DFT results

## monoclinic ordered W0.5Mo0.5O2 (Cm, #8)
r2SCAN results
directionally averaged hole effective mass (harmonic mean): 0.488 m0

## cubic Pb2HfTiO6 (Fm-3m, #225)
PBEsol results
directionally averaged hole effective mass (harmonic mean): 0.433 m0
G_Hill: 75.38 GPa
aggregate Young's modulus Y (VRH): 199.2 GPa
C11: 333.2 GPa
C12: 112.0 GPa

## rhombohedral K2TaNbO6 (R3m, #160), +2.25% (0001) biaxial strain, out-of-plane dimension fixed
r2SCAN results
remark: doubtful
directionally averaged hole effective mass (harmonic mean): 1.695 m0

## orthorhombic BaSrZr2O6 (Amm2, #38), under +3% shear between [010] and [001]
PBE results
remark: doubtful
directionally averaged hole effective mass (harmonic mean): 1.505 m0

## SnSiO4 (Ima2)
PBE results
remark: doubtful
directionally averaged hole effective mass (harmonic mean): 1.784 m0

## orthorhombic GeSi2O6 (C222, #21), +1% axial strain along [001] at fixed cross-section
PBE results
remark: doubtful
directionally averaged hole effective mass (harmonic mean): 2.995 m0

## tetragonal MgSn2ZnO4 (P4/nmm, #129), external pressure of 4 GPa
PBE+D3(BJ) results
directionally averaged hole effective mass (harmonic mean): 0.662 m0

## orthorhombic ordered Hf0.5Zr0.5O2 (Cmmm, #65)
PBEsol results
directionally averaged hole effective mass (harmonic mean): 1.945 m0